Cs2NaScH6 [No. 225] was studied in PBEsol, where its calculated band gap equals 2.58 eV. Within HSE06, CaAu4Ag2 [I4/mmm] is found to have a calculated band gap of 0.00 eV. Within HSEsol, the (001) surface of La2Pd2Au3 [C2/m] (6.7 Å film) is found to have a calculated band gap of 0.00 eV. a W3Mo(100) slab [No. 139] (film thickness 6.7 Å) was studied in HSE12s, where its calculated band gap equals 0.00 eV.